Simulation summary

We ran r2SCAN + T-matrix and Boltzmann transport on substitutional arsenic on the carbon site (As<sub>C</sub>) in zinc-blende SiC (charge state +1, free-carrier scattering neglected, defect concentration 1 × 10²⁰ cm⁻³) (remark: this method missed its lab check on dopants that give free carriers; the defect's scattering is probably a little low; may not be converged in the phonon mesh) and found that its lattice thermal conductivity at 300 K with a boundary scattering length of 20 nm is 29.3 W/m-K, its lattice thermal conductivity at 300 K with a boundary scattering length of 100 nm is 63.0 W/m-K and its lattice thermal conductivity at 300 K with a boundary scattering length of 1000 nm is 105 W/m-K.

When substitutional germanium on the indium site (Ge<sub>In</sub>) in zinc-blende InP (charge state +1, free-carrier scattering neglected, defect concentration 1 × 10²⁰ cm⁻³) is calculated with PBEsol (partly with r2SCAN force constants) + T-matrix and Boltzmann transport (remark: the same calculation in r2SCAN missed its lab check on dopants that give free carriers), the lattice thermal conductivity κ<sub>L</sub> at 300 K in the mass-only approximation for defect scattering is 38.7 W/m-K.